arsenic-doped ZnTe containing 45 mol% CdTe, with a dopant concentration of 10^17 cm⁻³, grown at 900 °C and anion share 0 by our DFT code (r²SCAN) (remark: in holes, at the solubility limit) => log10 of the doping limit per cm³ 20.05
MoSe₂:Nb ([Nb] = 10^20 cm⁻³, growth temperature 1100 °C, anion share 0.65) by VASP (PBEsol with hybrid band edges) (remark: in holes, at the solubility limit) => log10 of the doping limit per cm³ 20.77
ZnTe, doped with 10^18.9 cm⁻³ P and 10^17.5 cm⁻³ S, grown at 900 °C with anion share 0.2 by VASP (PBEsol with hybrid band edges) (remark: in holes, at the solubility limit) => log10 of the doping limit per cm³ 19.17
GaAs:Zn ([Zn] = 10^18 cm⁻³, growth temperature 520 °C, anion share 0.5) by VASP (PBEsol) (remark: in holes, at the solubility limit) => log10 of the doping limit per cm³ 20.31
WS₂:Ta ([Ta] = 10^20.7 cm⁻³, growth temperature 1100 °C, anion share 0.8) by our DFT code (r²SCAN) (remark: in holes, at the solubility limit) => log10 of the doping limit per cm³ 20.82
BP:Be ([Be] = 10^19.7 cm⁻³, growth temperature 1100 °C, anion share 0.2) by VASP (PBEsol) (remark: in holes, at the solubility limit) => log10 of the doping limit per cm³ 19.73
GaSb:Zn ([Zn] = 10^19.3 cm⁻³, growth temperature 500 °C, anion share 0.55) by our DFT code (r²SCAN) (remark: in holes, at the solubility limit) => log10 of the doping limit per cm³ 20.62
beryllium-doped GaP containing 28 mol% GaAs, with a dopant concentration of 10^17 cm⁻³, grown at 900 °C and anion share 0 by our DFT code (r²SCAN) (remark: in holes, at the solubility limit) => log10 of the doping limit per cm³ 19.55